We ran r²SCAN on Ti₅W₄Al₂B₄C₅ (P6₃/mmc) and found that its formation enthalpy is -0.68 eV/atom.